r2SCAN+rVV10 gives orthorhombic Fr2Te in #62 a bulk elastic modulus of 8 GPa. DFT (r2SCAN) gives AlPO4 in I4/m a bulk elastic modulus of 75 GPa. When AlPO4 (berlinite, P3121) is measured, the bulk modulus is 29.3 GPa (298 K, adiabatic, constant electric field). DFT (r2SCAN) gives trigonal NiZnP2 in #164 a bulk elastic modulus of 122 GPa. DFT (r2SCAN) gives monoclinic K4AgTeS2 in #5 a bulk elastic modulus of 16 GPa. DFT (r2SCAN) predicts that TiMn3Si8B48 in P1 has a bulk elastic modulus of 174 GPa. DFT (r2SCAN) gives tetragonal Mn2NiCu in #139 a bulk elastic modulus of 134 GPa. r2SCAN+U predicts that rhombohedral CuB2O4 in #148 has a bulk elastic modulus of 217 GPa. DFT (r2SCAN) predicts that tetragonal Ti8Co2CuC8 in #139 has a bulk elastic modulus of 232 GPa.